{"formula": "a-InGaZnO4", "case": "O atom (of a hydroxyl; neighbours Zn at 1.94 Å (which has 4 O), In at 2.14 Å (6 O), Zn at 2.14 Å (5 O); H at 0.986 Å; 0.99 Å from the defect) at interstitial H (charge +1; as a hydroxyl; nearest metals In at 2.4 Å, Zn at 2.5 Å, Zn at 2.6 Å, In at 2.6 Å and Ga at 2.7 Å)", "xc": "LAK with a full core hole on r²SCAN geometries", "remark": "such values missed their lab check; a learned potential made the glass", "shift of the onset of the O K-edge absorption (relative to the same atom without the defect) [eV]": 2.62, "shift of the centroid of the O K-edge absorption (relative to the same atom without the defect) [eV]": 1.12}
{"formula": "a-In–Ga–Zn–O with cation ratio In:Ga:Zn = 5:1:3", "case": "O atom (of a hydroxyl; neighbours Zn at 1.96 Å (which has 4 O), In at 2.20 Å (6 O), In at 2.63 Å (6 O); H at 0.997 Å; 1.0 Å from the defect) at interstitial H (charge +1; as a hydroxyl; nearest metals Zn at 2.4 Å, In at 2.5 Å, In at 2.8 Å, In at 3.0 Å and In at 3.1 Å)", "xc": "r²SCAN with a full core hole", "remark": "such values missed their lab check; a learned potential made the glass", "shift of the onset of the O K-edge absorption (relative to the same atom without the defect) [eV]": 1.85, "shift of the centroid of the O K-edge absorption (relative to the same atom without the defect) [eV]": 0.86}
{"formula": "a-In–Ga–Zn–O with cation ratio In:Ga:Zn = 5:1:6", "case": "O atom (neighbours Zn at 1.91 Å (which has 4 O), Zn at 1.98 Å (4 O), In at 2.10 Å (4 O); 1.74 Å from the defect) at an O vacancy (charge +2; the missing O was bonded to 2 In and 2 Zn; nearest metals In at 2.2 Å, Zn at 2.2 Å, Zn at 2.2 Å, In at 2.3 Å and Zn at 3.6 Å)", "xc": "LAK with a full core hole on r²SCAN geometries", "remark": "such values missed their lab check; a learned potential made the glass; includes a lasting rearrangement of the glass", "shift of the onset of the O K-edge absorption (relative to the same atom without the defect) [eV]": -0.25, "shift of the centroid of the O K-edge absorption (relative to the same atom without the defect) [eV]": -0.42}
{"formula": "amorphous In-Ga-Zn oxide (In:Ga:Zn = 1:1:4)", "case": "O atom (neighbours Zn at 1.90 Å (which has 3 O), Ga at 1.93 Å (5 O), In at 2.16 Å (4 O); 2.15 Å from the defect) at an O vacancy (charge +2; the missing O was bonded to 1 In and 3 Zn; nearest metals In at 1.6 Å, Zn at 2.5 Å, Zn at 2.5 Å, Zn at 2.7 Å and Ga at 3.0 Å)", "xc": "r²SCAN with half a core hole", "remark": "such values missed their lab check; a learned potential made the glass", "shift of the onset of the O K-edge absorption (relative to the same atom without the defect) [eV]": -0.66, "shift of the centroid of the O K-edge absorption (relative to the same atom without the defect) [eV]": -0.07}
{"formula": "a-In2O3", "case": "O atom (neighbours In at 2.13 Å (which has 5 O), In at 2.24 Å (5 O), In at 2.29 Å (5 O), In at 2.52 Å (6 O); 2.71 Å from the defect) at an O vacancy (charge +2; the missing O was bonded to 3 In; nearest metals In at 2.2 Å, In at 2.4 Å, In at 2.6 Å, In at 3.2 Å and In at 3.6 Å)", "xc": "r²SCAN with a full core hole", "remark": "such values missed their lab check; a learned potential made the glass", "shift of the onset of the O K-edge absorption (relative to the same atom without the defect) [eV]": 0.13, "shift of the centroid of the O K-edge absorption (relative to the same atom without the defect) [eV]": 0.14}
{"formula": "a-In–Ga–Zn–O with cation ratio In:Ga:Zn = 10:1:1", "case": "O atom (neighbours In at 2.11 Å (which has 5 O), In at 2.23 Å (4 O), In at 2.25 Å (5 O), In at 2.34 Å (5 O); 2.09 Å from the defect) at an O vacancy (charge +2; the missing O was bonded to 4 In; nearest metals In at 2.1 Å, In at 2.3 Å, In at 2.7 Å, In at 2.9 Å and In at 3.2 Å)", "xc": "r²SCAN with half a core hole", "remark": "such values missed their lab check; a learned potential made the glass", "shift of the onset of the O K-edge absorption (relative to the same atom without the defect) [eV]": 0.21, "shift of the centroid of the O K-edge absorption (relative to the same atom without the defect) [eV]": -0.15}
{"formula": "a-In–Ga–Zn–O with cation ratio In:Ga:Zn = 1:1:2", "case": "O atom (neighbours Ga at 1.86 Å (which has 4 O), Zn at 2.09 Å (3 O), In at 2.12 Å (6 O), Zn at 2.13 Å (4 O); 3.5 Å from the defect) at an O vacancy (charge 0; the missing O was bonded to 3 In and 1 Zn; nearest metals In at 1.8 Å, Zn at 1.8 Å, In at 2.2 Å, In at 2.9 Å and Zn at 3.7 Å)", "xc": "r²SCAN with half a core hole", "remark": "such values missed their lab check; a learned potential made the glass", "shift of the onset of the O K-edge absorption (relative to the same atom without the defect) [eV]": 0.19, "shift of the centroid of the O K-edge absorption (relative to the same atom without the defect) [eV]": 0.02}
{"formula": "non-crystalline In-Ga oxide of metal composition In:Ga = 1:1", "case": "O atom (of a hydroxyl; neighbours In at 2.18 Å (which has 6 O), In at 2.19 Å (6 O); H at 0.981 Å; 0.98 Å from the defect) at interstitial H (charge +1; as a hydroxyl; nearest metals In at 2.7 Å, In at 2.7 Å, In at 2.7 Å, Ga at 3.0 Å and In at 3.3 Å)", "xc": "r²SCAN with a full core hole", "remark": "such values missed their lab check; a learned potential made the glass", "shift of the onset of the O K-edge absorption (relative to the same atom without the defect) [eV]": 1.64, "shift of the centroid of the O K-edge absorption (relative to the same atom without the defect) [eV]": 1.08}
{"formula": "a-In–Ga–Zn–O with cation ratio In:Ga:Zn = 1:3:2", "case": "O atom (neighbours Ga at 1.85 Å (which has 4 O), In at 2.14 Å (4 O), Zn at 2.14 Å (4 O), Zn at 2.16 Å (5 O); 2.4 Å from the defect) at an O vacancy (charge +2; the missing O was bonded to 1 In, 1 Ga and 2 Zn; nearest metals In at 2.4 Å, Zn at 2.5 Å, Zn at 2.8 Å, Ga at 3.0 Å and Ga at 3.3 Å)", "xc": "r²SCAN with half a core hole", "remark": "such values missed their lab check; a learned potential made the glass", "shift of the onset of the O K-edge absorption (relative to the same atom without the defect) [eV]": -0.04, "shift of the centroid of the O K-edge absorption (relative to the same atom without the defect) [eV]": -0.13}
{"formula": "amorphous In-Ga-Zn oxide (In:Ga:Zn = 4:1:1)", "case": "O atom (neighbours Zn at 1.94 Å (which has 5 O), In at 2.04 Å (6 O), In at 2.05 Å (5 O); 3.16 Å from the defect) at an O vacancy (charge 0; the missing O was bonded to 3 In and 1 Zn; nearest metals In at 1.9 Å, In at 2.0 Å, In at 2.4 Å, Zn at 2.7 Å and Ga at 3.6 Å)", "xc": "LAK with a full core hole on r²SCAN geometries", "remark": "such values missed their lab check; a learned potential made the glass; it may ionize in a larger cell", "shift of the onset of the O K-edge absorption (relative to the same atom without the defect) [eV]": -0.17, "shift of the centroid of the O K-edge absorption (relative to the same atom without the defect) [eV]": -0.16}
{"formula": "a-In–Ga–Zn–O with cation ratio In:Ga:Zn = 2:1:1", "case": "O atom (of a hydroxyl; neighbours In at 2.17 Å (which has 6 O), In at 2.25 Å (6 O), In at 2.29 Å (6 O); H at 0.967 Å; 0.97 Å from the defect) at interstitial H (charge +1; as a hydroxyl; nearest metals In at 2.7 Å, In at 2.7 Å, In at 2.8 Å, In at 3.2 Å and Ga at 3.4 Å)", "xc": "r²SCAN with half a core hole", "remark": "such values missed their lab check; a learned potential made the glass", "shift of the onset of the O K-edge absorption (relative to the same atom without the defect) [eV]": 2.71, "shift of the centroid of the O K-edge absorption (relative to the same atom without the defect) [eV]": 1.72}
{"formula": "amorphous In-Ga-Zn oxide (In:Ga:Zn = 1:2:1)", "case": "O atom (of a hydroxyl; neighbours Ga at 2.07 Å (which has 5 O), In at 2.23 Å (6 O), In at 2.25 Å (5 O); H at 0.978 Å; 0.98 Å from the defect) at interstitial H (charge +1; as a hydroxyl; nearest metals Ga at 2.5 Å, In at 2.7 Å, Zn at 2.7 Å, In at 2.9 Å and Ga at 2.9 Å)", "xc": "LAK with a full core hole on r²SCAN geometries", "remark": "such values missed their lab check; a learned potential made the glass", "shift of the onset of the O K-edge absorption (relative to the same atom without the defect) [eV]": 2.16, "shift of the centroid of the O K-edge absorption (relative to the same atom without the defect) [eV]": 0.90}
{"formula": "non-crystalline In-Zn oxide of metal composition In:Zn = 1:3", "case": "O atom (neighbours Zn at 1.96 Å (which has 4 O), In at 2.18 Å (6 O), In at 2.26 Å (6 O), In at 2.38 Å (6 O); 3.27 Å from the defect) at an O vacancy (charge 0; the missing O was bonded to 1 In and 3 Zn; nearest metals Zn at 1.8 Å, Zn at 1.8 Å, Zn at 1.8 Å, In at 2.2 Å and Zn at 3.1 Å)", "xc": "r²SCAN with half a core hole", "remark": "such values missed their lab check; a learned potential made the glass; includes a lasting rearrangement of the glass", "shift of the onset of the O K-edge absorption (relative to the same atom without the defect) [eV]": -0.59, "shift of the centroid of the O K-edge absorption (relative to the same atom without the defect) [eV]": 0.05}
{"formula": "a-Ga2O3", "case": "O atom (neighbours Ga at 1.80 Å (which has 4 O), Ga at 1.82 Å (4 O), Ga at 2.34 Å (4 O); 3.01 Å from the defect) at an O vacancy (charge 0; the missing O was bonded to 3 Ga; nearest metals Ga at 1.1 Å, Ga at 1.7 Å, Ga at 2.6 Å, Ga at 3.1 Å and Ga at 3.5 Å)", "xc": "LAK with a full core hole on r²SCAN geometries", "remark": "such values missed their lab check; a learned potential made the glass", "shift of the onset of the O K-edge absorption (relative to the same atom without the defect) [eV]": -0.80, "shift of the centroid of the O K-edge absorption (relative to the same atom without the defect) [eV]": -0.33}
{"formula": "a-In–Ga–Zn–O with cation ratio In:Ga:Zn = 3:1:1", "case": "O atom (neighbours Ga at 1.88 Å (which has 4 O), Zn at 2.17 Å (4 O), In at 2.20 Å (6 O), In at 2.23 Å (5 O); 2.69 Å from the defect) at an O vacancy (charge +2; the missing O was bonded to 3 In and 1 Ga; nearest metals Ga at 2.1 Å, In at 2.5 Å, In at 2.5 Å, In at 2.7 Å and In at 3.3 Å)", "xc": "LAK with a full core hole on r²SCAN geometries", "remark": "such values missed their lab check; a learned potential made the glass", "shift of the onset of the O K-edge absorption (relative to the same atom without the defect) [eV]": -0.51, "shift of the centroid of the O K-edge absorption (relative to the same atom without the defect) [eV]": -0.08}
{"formula": "amorphous In-Ga-Zn oxide (In:Ga:Zn = 1:3:6)", "case": "O atom (of a hydroxyl; neighbours Zn at 1.97 Å (which has 4 O), In at 2.14 Å (5 O); H at 0.970 Å; 0.97 Å from the defect) at interstitial H (charge +1; as a hydroxyl; nearest metals Zn at 2.5 Å, Zn at 2.5 Å, In at 2.7 Å, Ga at 2.9 Å and Zn at 3.0 Å)", "xc": "LAK with a full core hole on r²SCAN geometries", "remark": "such values missed their lab check; a learned potential made the glass; the structure isn't a minimum in HSE06", "shift of the onset of the O K-edge absorption (relative to the same atom without the defect) [eV]": 2.10, "shift of the centroid of the O K-edge absorption (relative to the same atom without the defect) [eV]": 0.87}
{"formula": "non-crystalline In-Zn oxide of metal composition In:Zn = 1:1", "case": "O atom (neighbours Zn at 2.00 Å (which has 4 O), Zn at 2.02 Å (4 O), Zn at 2.09 Å (4 O), In at 2.20 Å (6 O); 3.44 Å from the defect) at an O vacancy (charge 0; the missing O was bonded to 1 In and 3 Zn; nearest metals In at 1.7 Å, Zn at 1.7 Å, Zn at 1.7 Å, Zn at 2.6 Å and Zn at 3.3 Å)", "xc": "r²SCAN with a full core hole", "remark": "such values missed their lab check; a learned potential made the glass", "shift of the onset of the O K-edge absorption (relative to the same atom without the defect) [eV]": 0.33, "shift of the centroid of the O K-edge absorption (relative to the same atom without the defect) [eV]": -0.21}
{"formula": "a-In–Ga–Zn–O with cation ratio In:Ga:Zn = 2:2:1", "case": "O atom (of a hydroxyl; neighbours Zn at 1.99 Å (which has 4 O), In at 2.17 Å (5 O), In at 2.59 Å (6 O); H at 1.010 Å; 1.01 Å from the defect) at interstitial H (charge +1; as a hydroxyl; nearest metals Zn at 2.4 Å, In at 2.6 Å, In at 2.7 Å, Zn at 2.8 Å and Ga at 2.9 Å)", "xc": "LAK with a full core hole on r²SCAN geometries", "remark": "such values missed their lab check; a learned potential made the glass", "shift of the onset of the O K-edge absorption (relative to the same atom without the defect) [eV]": 1.70, "shift of the centroid of the O K-edge absorption (relative to the same atom without the defect) [eV]": 0.91}